DFT results

When ordered Sn0.75Si0.25O2 (space group P3m1, no. 156) is calculated with revPBE, the mh* (harmonic average over directions) is 3.083 m_e.
When ordered Mg0.5Zn0.5SnO3 (space group R3, no. 146) (with the lattice vectors of CdZnSn2O6) is calculated with PBE+D3 (remark: doubtful), the mh* (harmonic average over directions) is 2.695 m_e.
When ordered KSnP0.5Sb0.5 (space group P3m1, no. 156) is calculated with PW91 (remark: doubtful: the gap is so narrow that the bands may be inverted), the mh* (harmonic average over directions) is 0.220 m_e.
We ran DFT-PBE on Cd2SnGeO6 (space group R3) (+2.4% biaxial strain in the (0001) plane, other dimensions held) (remark: doubtful) and found that its mh* (harmonic average over directions) is 3.087 m_e and its strain energy per atom is 15.47 meV/atom.
We ran SCAN on ferroelectric orthorhombic HfO2 ([010] axis strained uniaxially by -0.8%) and found that its mh* (harmonic average over directions) is 2.013 m_e.
When t-ZrO2 (under biaxial strain of -3% in the (100) plane) is calculated with RPBE (remark: doubtful), the mh* (harmonic average over directions) is 1.521 m_e.
When 2H-SnS2 (space group P-3m1) (+0.8% biaxial strain in the (0001) plane) is calculated with PBE+D3(BJ), the mh* (harmonic average over directions) is 0.477 m_e, the strain energy per atom is 1.284 meV/atom and the mean in-plane stress (negative in compression) is 1.129 GPa.
When wurtzite MgO (under 3 GPa) is calculated with PW91, the mh* (harmonic average over directions) is 0.870 m_e.